Computed values

The Va(Ge)-S(Ge) complex in diamond-cubic germanium (No. 227) (at the measured lattice, charge -2, atom: Ge with 1 S at 2.41 Å and 3 Ge at 2.45 to 2.48 Å, 2.4 Å from the defect) was studied in r2SCAN ΔSCF (remark: such values missed their lab check; one k-point can split like atoms by about 0.3 eV; less sure, as charge may have moved towards the hole), where its Ge 2p XPS chemical shift relative to the defect-free host equals 0.32 eV and its screening contribution to the Ge 2p binding-energy shift with respect to the pristine crystal equals 0.04 eV.